Relaxed structures from a DFT study of the Al vacancy at the Al core of the 30° Shockley partial in AlAs (F-43m)

They can include metastable forms and reference structures, such as a clean host or a free molecule. Learned potentials proposed many of the starting structures, and made any amorphous part.

The defect in the dipole's cell (Al287As288, charge -1), relaxed in r2SCAN:
575
Lattice="21.4726 -19.6914 0.9582 20.3661 19.6914 -0.876 0 0 16.0645" pbc="T T T"
As 12.511 9.422 -0.367
Al 14.848 10.237 -0.252
Al 28.772 10.234 -0.328
As 17.218 6.145 -0.197
As 24.189 6.134 -0.165
Al 26.505 6.947 -0.223
Al 19.544 6.955 -0.164
As 19.513 9.413 -0.187
As 26.466 9.406 -0.239
Al 21.835 10.226 -0.184
As 14.872 12.695 -0.236
As 21.832 12.685 -0.157
Al 17.203 13.516 -0.165
Al 24.147 13.5 -0.188
As 21.953 2.858 -0.073
Al 17.29 3.69 -0.126
Al 24.267 3.676 -0.093
As 17.267 15.972 -0.087
As 24.168 15.959 -0.116
Al 19.597 16.807 -0.062
Al 15.243 0.419 0.046
As 12.996 -0.459 0.127
As 19.775 -0.411 0.064
As 26.96 -0.364 0.147
Al 22.09 0.402 0.059
As 24.631 -3.662 0.226
Al 19.912 -2.867 0.178
Al 29.36 0.517 0.212
Al 13.018 -2.923 0.277
Al 26.969 -2.826 0.283
As 29.349 -6.938 0.404
As 31.709 -3.547 0.448
Al 10.745 -6.309 0.453
Al 31.668 -6.03 0.506
As 10.78 -3.896 0.461
As 8.402 -7.013 0.579
Al 6.1 -2.902 0.698
Al 34.099 -2.706 0.772
As 6.146 -0.427 0.84
Al 3.904 0.444 0.942
As 41.276 -0.423 1.042
As 34.047 -0.296 1.037
Al 38.966 0.401 1.092
As 4.231 2.888 1.192
Al 6.591 3.688 1.265
Al 34.455 3.728 1.425
As 6.651 6.149 1.371
As 34.588 6.191 1.479
As 32.271 2.758 1.634
Al 8.996 6.939 1.558
Al 29.962 7.012 1.639
Al 11.345 10.274 1.618
As 9.596 -0.614 1.749
As 11.441 2.82 1.666
As 13.707 6.141 1.716
As 29.937 9.46 1.664
Al 13.765 3.683 1.792
As 27.663 6.153 1.78
Al 23.028 6.948 1.842
Al 16.039 6.959 1.798
As 16.02 9.418 1.769
As 22.993 9.407 1.821
Al 18.349 10.233 1.82
Al 25.309 10.218 1.778
As 18.361 12.692 1.845
As 25.298 12.676 1.804
As 18.461 2.863 1.905
As 25.419 2.861 1.919
Al 20.782 3.678 1.921
Al 27.724 3.689 1.857
As 20.709 6.135 1.853
Al 20.684 13.511 1.862
As 20.736 15.971 1.939
Al 23.054 16.804 1.921
Al 25.595 0.405 2.043
Al 21.068 -15.987 2.144
As 16.312 -0.413 2.109
As 23.279 -0.417 2.065
Al 11.786 0.405 2.054
Al 18.619 0.411 2.069
As 18.763 -16.822 2.17
As 21.143 -13.524 2.231
Al 23.463 -12.701 2.246
As 21.091 -3.687 2.192
Al 16.443 -2.871 2.213
Al 23.413 -2.871 2.204
Al 16.519 -12.694 2.281
As 16.533 -10.234 2.317
As 23.497 -10.237 2.281
Al 18.844 -9.419 2.276
Al 25.824 -9.414 2.33
As 18.828 -6.96 2.266
As 25.833 -6.949 2.312
Al 14.183 -6.166 2.343
Al 21.145 -6.144 2.255
As 14.143 -3.705 2.305
As 28.169 -3.639 2.319
Al 11.895 -9.453 2.448
Al 28.166 -6.107 2.387
Al 9.565 -3.016 2.388
Al 30.505 -2.722 2.439
As 30.531 -0.25 2.416
As 30.494 -10.276 2.478
As 11.881 -7.001 2.485
As 32.835 -6.944 2.528
Al 7.241 -6.209 2.601
Al 35.175 -6.138 2.713
As 7.254 -3.756 2.656
Al 7.497 0.416 2.727
As 35.226 -3.685 2.771
Al 37.569 -2.871 2.877
As 2.835 -0.422 2.96
Al 0.537 0.418 3.011
Al 35.398 0.387 2.957
As 37.736 -0.414 3.051
As 7.817 2.826 3.259
As 35.664 2.851 3.36
Al 31.14 3.794 3.504
Al 33.421 6.98 3.497
Al 10.187 3.594 3.607
As 10.181 6.077 3.596
As 31.094 6.235 3.634
Al 12.511 6.944 3.702
As 12.511 9.419 3.65
Al 28.781 10.241 3.69
As 14.947 2.858 3.841
As 17.213 6.135 3.821
Al 26.504 6.961 3.788
As 19.515 9.41 3.83
As 26.47 9.419 3.778
Al 14.845 10.245 3.764
Al 21.838 10.227 3.834
As 14.861 12.71 3.778
Al 24.163 13.509 3.829
As 21.948 2.858 3.941
As 28.859 2.864 3.858
Al 17.281 3.677 3.896
Al 24.257 3.676 3.918
As 24.192 6.136 3.85
Al 19.541 6.95 3.854
As 21.846 12.689 3.859
Al 17.195 13.522 3.851
As 17.247 15.981 3.928
As 24.217 15.975 3.899
Al 19.577 16.807 3.954
As 22.216 -16.812 4.149
As 19.805 -0.419 4.071
As 26.626 -0.442 4.116
Al 15.09 0.41 4.084
Al 22.109 0.403 4.062
Al 28.898 0.374 4.085
Al 17.585 -16.001 4.182
Al 24.544 -15.984 4.166
Al 19.972 -12.71 4.245
As 17.611 -3.697 4.217
As 24.577 -3.703 4.237
Al 19.92 -2.875 4.191
As 12.751 -0.427 4.191
As 17.662 -13.533 4.273
As 24.621 -13.524 4.257
Al 26.953 -12.708 4.328
As 19.997 -10.246 4.282
Al 15.369 -9.437 4.335
Al 22.317 -9.429 4.284
As 15.354 -6.979 4.334
As 22.305 -6.97 4.272
Al 17.662 -6.155 4.275
Al 24.63 -6.157 4.303
Al 12.96 -2.883 4.298
Al 26.904 -2.882 4.278
As 13.065 -10.263 4.423
As 26.991 -10.245 4.351
As 29.339 -6.955 4.42
Al 29.325 -9.427 4.462
Al 10.69 -6.151 4.478
Al 31.674 -6.109 4.519
As 10.646 -3.658 4.493
As 31.706 -3.641 4.456
As 8.395 -6.994 4.598
Al 6.173 -2.9 4.711
Al 31.978 0.557 4.718
Al 34.058 -2.845 4.772
As 6.434 -0.433 4.807
Al 4.088 0.412 4.928
As 34.219 -0.389 5.004
As 41.171 -0.418 5.06
Al 38.856 0.413 5.095
As 4.263 2.87 5.199
Al 6.61 3.677 5.264
Al 34.519 3.689 5.373
As 6.659 6.14 5.376
As 32.21 2.898 5.504
As 34.561 6.155 5.486
Al 9.001 6.936 5.568
Al 11.347 10.263 5.64
As 11.399 2.791 5.708
As 13.695 6.122 5.738
Al 29.954 6.992 5.663
As 29.936 9.444 5.683
Al 13.744 3.657 5.819
Al 27.701 3.694 5.836
As 27.651 6.154 5.795
Al 16.032 6.949 5.814
As 16.017 9.411 5.78
As 22.992 9.402 5.839
Al 18.347 10.229 5.833
Al 25.307 10.213 5.798
As 25.294 12.669 5.827
As 18.467 2.86 5.921
As 25.401 2.859 5.939
Al 20.786 3.675 5.941
As 20.711 6.132 5.87
Al 23.03 6.944 5.859
As 18.362 12.69 5.853
Al 20.686 13.512 5.871
As 20.741 15.973 5.94
Al 23.059 16.809 5.919
As 16.332 -0.421 6.064
As 23.219 -0.43 6.109
As 30.177 -0.406 6.087
Al 18.633 0.407 6.056
Al 25.511 0.404 6.108
As 18.727 -16.819 6.184
Al 21.045 -15.991 6.161
As 21.128 -13.529 6.246
As 21.076 -3.699 6.216
Al 16.442 -2.879 6.213
Al 23.394 -2.884 6.227
Al 16.501 -12.716 6.291
Al 23.449 -12.705 6.263
As 16.518 -10.253 6.336
As 23.483 -10.245 6.297
Al 18.832 -9.434 6.294
Al 25.812 -9.431 6.35
As 18.815 -6.973 6.288
As 25.81 -6.972 6.327
Al 14.184 -6.176 6.342
Al 21.133 -6.157 6.275
As 14.143 -3.716 6.283
As 28.106 -3.691 6.325
Al 11.663 0.391 6.274
Al 11.892 -9.466 6.43
As 11.882 -7.015 6.431
Al 28.141 -6.149 6.405
Al 30.436 -2.835 6.375
As 30.495 -10.28 6.492
As 32.837 -6.957 6.558
Al 7.237 -6.221 6.631
Al 9.539 -3.013 6.626
Al 35.171 -6.133 6.736
As 7.233 -3.772 6.712
As 35.207 -3.665 6.816
Al 37.557 -2.866 6.897
As 2.854 -0.414 6.898
Al 7.37 0.44 6.949
Al 0.546 0.418 6.963
As 37.647 -0.4 7.082
Al 35.307 0.451 7.143
As 9.544 -0.606 7.25
As 7.78 2.86 7.296
As 35.609 2.892 7.404
Al 33.419 6.975 7.517
Al 10.165 3.612 7.637
Al 31.116 3.68 7.591
As 10.172 6.089 7.615
As 31.115 6.151 7.631
Al 12.508 6.945 7.721
As 12.513 9.418 7.671
Al 28.774 10.224 7.706
As 17.22 6.142 7.836
Al 26.5 6.945 7.814
As 19.514 9.41 7.845
As 26.465 9.403 7.798
Al 14.848 10.242 7.775
As 14.869 12.706 7.787
Al 24.147 13.499 7.846
As 14.971 2.86 7.856
As 28.832 2.876 7.855
Al 17.294 3.687 7.911
Al 24.261 3.672 7.949
As 24.187 6.13 7.873
Al 19.546 6.952 7.871
Al 21.835 10.223 7.85
As 21.833 12.683 7.875
Al 17.203 13.521 7.86
As 17.263 15.982 7.93
As 24.169 15.959 7.915
Al 29.002 0.435 8.044
As 21.948 2.853 7.967
Al 19.595 16.812 7.961
As 19.762 -0.419 8.105
As 26.71 -0.423 8.105
Al 15.248 0.417 8.083
Al 22.072 0.397 8.107
As 22.219 -16.814 8.15
Al 17.566 -16.001 8.202
Al 24.55 -15.987 8.167
As 17.591 -3.694 8.237
Al 19.904 -2.876 8.212
As 13 -0.46 8.162
As 17.649 -13.535 8.289
As 24.622 -13.527 8.264
Al 19.964 -12.714 8.261
Al 26.958 -12.721 8.338
As 19.994 -10.251 8.298
Al 22.314 -9.432 8.302
As 22.305 -6.972 8.289
Al 17.648 -6.155 8.294
Al 24.629 -6.157 8.321
As 24.578 -3.699 8.254
Al 13.019 -2.926 8.311
Al 26.903 -2.874 8.298
As 13.044 -10.253 8.436
As 26.991 -10.255 8.366
Al 15.356 -9.438 8.352
As 15.335 -6.976 8.353
As 29.336 -6.961 8.437
As 31.68 -3.61 8.449
Al 29.326 -9.433 8.479
Al 10.746 -6.314 8.486
Al 31.666 -6.09 8.532
As 10.781 -3.9 8.495
As 8.403 -7.021 8.614
Al 6.101 -2.901 8.73
Al 34.038 -2.813 8.836
As 6.147 -0.427 8.868
As 41.231 -0.414 9.046
Al 3.904 0.445 8.966
Al 38.912 0.413 9.077
As 34.175 -0.366 9.182
As 4.232 2.887 9.222
Al 6.592 3.688 9.297
As 6.65 6.148 9.404
Al 34.523 3.737 9.467
As 34.575 6.19 9.516
As 32.218 3 9.634
Al 8.996 6.937 9.592
As 11.442 2.82 9.7
Al 29.97 6.972 9.663
As 29.944 9.428 9.688
Al 11.344 10.27 9.656
As 9.596 -0.615 9.783
Al 13.766 3.682 9.826
As 13.707 6.141 9.752
As 27.668 6.138 9.813
Al 16.04 6.96 9.828
As 16.02 9.419 9.796
Al 18.349 10.235 9.848
Al 25.31 10.216 9.815
As 25.298 12.675 9.838
As 18.467 2.861 9.944
Al 27.736 3.676 9.9
As 20.712 6.132 9.889
Al 23.032 6.945 9.882
As 22.994 9.404 9.857
As 18.36 12.695 9.871
Al 20.683 13.514 9.89
Al 23.053 16.807 9.948
As 25.43 2.853 9.962
Al 20.789 3.675 9.966
As 20.735 15.975 9.963
As 16.319 -0.414 10.148
As 23.269 -0.423 10.12
As 30.071 -0.434 10.068
Al 11.787 0.404 10.087
Al 18.628 0.409 10.117
Al 25.578 0.398 10.119
As 18.731 -16.818 10.188
Al 21.05 -15.992 10.167
As 21.083 -3.692 10.229
Al 16.444 -2.873 10.249
Al 23.404 -2.878 10.246
As 21.13 -13.53 10.258
Al 16.516 -12.699 10.316
Al 23.453 -12.711 10.276
As 16.526 -10.24 10.349
As 23.484 -10.249 10.312
Al 18.838 -9.426 10.309
As 18.821 -6.966 10.299
As 25.808 -6.974 10.343
Al 21.138 -6.15 10.29
As 14.144 -3.709 10.338
As 28.097 -3.695 10.342
Al 25.812 -9.433 10.363
Al 14.182 -6.172 10.375
Al 28.138 -6.151 10.422
Al 9.564 -3.017 10.42
Al 30.423 -2.839 10.395
Al 32.218 0.663 10.369
As 30.494 -10.277 10.513
Al 11.897 -9.467 10.479
As 11.882 -7.013 10.516
As 32.836 -6.945 10.569
Al 7.241 -6.21 10.633
As 7.253 -3.757 10.689
Al 35.182 -6.152 10.75
As 35.235 -3.694 10.819
Al 7.495 0.416 10.759
Al 37.587 -2.881 10.911
As 2.829 -0.419 10.977
Al 0.531 0.422 11.016
As 37.817 -0.428 11.089
Al 35.515 0.378 11.167
As 7.817 2.826 11.291
As 35.657 2.858 11.43
Al 10.186 3.595 11.639
As 10.18 6.078 11.63
Al 33.438 6.985 11.557
Al 31.164 3.811 11.709
As 31.109 6.248 11.679
Al 12.509 6.947 11.737
As 12.509 9.423 11.689
Al 28.787 10.231 11.715
Al 26.517 6.949 11.831
As 26.475 9.41 11.811
Al 14.847 10.238 11.794
As 14.867 12.699 11.811
As 14.947 2.858 11.874
As 28.905 2.86 11.898
Al 17.28 3.679 11.929
As 17.212 6.137 11.852
As 24.202 6.13 11.888
Al 19.54 6.953 11.886
As 19.513 9.413 11.86
Al 21.836 10.23 11.865
As 21.842 12.693 11.889
Al 17.199 13.515 11.882
Al 24.16 13.512 11.86
As 24.213 15.978 11.929
As 21.969 2.857 11.985
Al 24.284 3.669 11.971
As 17.258 15.972 11.96
Al 19.584 16.807 11.984
As 19.831 -0.413 12.121
Al 15.089 0.41 12.118
Al 22.144 0.404 12.132
Al 29.039 0.391 12.144
As 22.209 -16.808 12.169
Al 17.588 -15.997 12.223
Al 24.54 -15.982 12.192
Al 19.928 -2.87 12.232
As 12.75 -0.428 12.223
As 26.73 -0.418 12.164
As 17.663 -13.529 12.308
As 24.621 -13.522 12.287
Al 19.975 -12.707 12.278
As 19.999 -10.243 12.314
Al 22.319 -9.425 12.318
As 22.309 -6.964 12.305
Al 17.667 -6.151 12.311
Al 24.635 -6.149 12.339
As 17.618 -3.692 12.253
As 24.588 -3.692 12.274
Al 12.959 -2.884 12.33
Al 26.917 -2.868 12.329
Al 26.954 -12.705 12.36
As 26.993 -10.24 12.384
Al 15.376 -9.432 12.372
As 15.358 -6.974 12.368
As 13.072 -10.259 12.458
Al 29.329 -9.418 12.496
As 29.347 -6.943 12.452
Al 10.691 -6.154 12.507
Al 31.677 -6.065 12.547
As 10.646 -3.66 12.524
As 31.708 -3.578 12.462
As 8.397 -7.002 12.625
Al 6.17 -2.898 12.741
Al 34.1 -2.84 12.842
As 6.426 -0.431 12.836
Al 4.08 0.415 12.955
Al 32.335 0.676 12.973
As 41.224 -0.421 13.085
Al 38.93 0.419 13.139
As 34.485 -0.443 13.227
As 4.259 2.873 13.227
Al 6.607 3.679 13.295
As 6.659 6.144 13.408
Al 34.584 3.733 13.496
As 34.6 6.194 13.544
Al 9 6.942 13.601
As 11.397 2.791 13.74
As 32.289 3.019 13.703
Al 29.965 7.008 13.713
As 29.94 9.456 13.715
Al 11.342 10.286 13.672
Al 13.741 3.658 13.85
As 13.694 6.123 13.77
As 27.673 6.141 13.833
Al 16.031 6.95 13.845
As 16.017 9.41 13.813
Al 25.309 10.214 13.826
Al 27.763 3.676 13.91
As 20.712 6.136 13.9
Al 23.032 6.947 13.889
As 22.992 9.405 13.868
Al 18.346 10.23 13.865
As 18.362 12.689 13.888
As 25.293 12.671 13.856
Al 20.684 13.513 13.904
As 18.469 2.865 13.952
As 25.453 2.857 13.988
Al 20.788 3.679 13.972
As 20.74 15.973 13.975
Al 23.058 16.811 13.953
As 16.334 -0.418 14.096
Al 18.634 0.411 14.089
As 18.74 -16.81 14.218
Al 21.053 -15.983 14.191
Al 16.445 -2.874 14.246
As 23.325 -0.407 14.168
As 30.363 -0.326 14.156
Al 25.66 0.407 14.199
As 21.137 -13.521 14.278
Al 16.531 -12.689 14.337
Al 23.457 -12.695 14.295
As 23.494 -10.233 14.329
Al 18.848 -9.416 14.33
As 18.831 -6.956 14.322
Al 21.149 -6.14 14.31
As 14.145 -3.711 14.315
As 21.1 -3.68 14.253
Al 23.424 -2.865 14.271
Al 11.658 0.391 14.304
As 16.537 -10.229 14.373
Al 25.822 -9.414 14.382
As 25.829 -6.95 14.359
Al 14.188 -6.17 14.375
Al 28.161 -6.114 14.438
As 28.151 -3.651 14.359
Al 30.49 -2.773 14.432
As 30.495 -10.272 14.526
Al 11.897 -9.456 14.464
As 11.885 -7.007 14.462
As 32.83 -6.927 14.593
Al 7.237 -6.221 14.658
As 7.231 -3.772 14.741
Al 9.537 -3.013 14.656
Al 35.18 -6.149 14.774
As 35.234 -3.705 14.859
Al 37.578 -2.874 14.937
As 2.864 -0.413 14.934
Al 0.561 0.421 15.007
Al 7.363 0.441 14.981
As 37.82 -0.425 15.139
As 9.538 -0.605 15.281
Al 35.504 0.374 15.327
As 7.777 2.861 15.327
As 35.674 2.865 15.482
As 10.171 6.09 15.646
Al 33.436 7.015 15.569
Al 10.163 3.612 15.668
As 31.129 6.224 15.69
Al 31.227 3.768 15.814
Al 12.506 6.949 15.75
As 14.969 2.861 15.885
As 28.927 2.92 15.932
As 22.224 -16.809 16.183
Al 24.553 -15.983 16.199
Al 17.59 -15.993 16.256
As 17.676 -13.524 16.329
As 24.627 -13.521 16.296
Al 19.983 -12.7 16.297
As 20.012 -10.236 16.332
Al 22.33 -9.413 16.336
As 22.329 -6.95 16.322
Al 17.657 -6.143 16.326
As 17.599 -3.684 16.268
Al 26.961 -12.712 16.37
As 26.998 -10.243 16.398
Al 15.369 -9.419 16.388
As 15.344 -6.96 16.386
Al 24.657 -6.126 16.355
As 13.056 -10.219 16.472
Al 29.331 -9.414 16.511
